DFT results

| Compound | Symmetry | Case | Functional | EA [eV] |
|---|---|---|---|---|
| strontium iodide | Pnma, #62 | (100) surface, 18.9-Å-thick slab | PBE+D4 | 2.40 |